crystal & case & method & remark & change in formation energy at +1% strain under uniaxial stress along [100] in the most favourable orientation (charge +3, Fermi level at the valence band top) [meV] \\
\hline
rhombohedral perovskite AlLaO3 & Ca_{La}–N_{O}, lowest-energy structure taken separately for each charge & HSE06 & rough, as the host's stress is far from linear; the supercell may bias an open shell's anisotropy; depends on the cell's size; it may have changed its form; not checked against measurements & 107 \\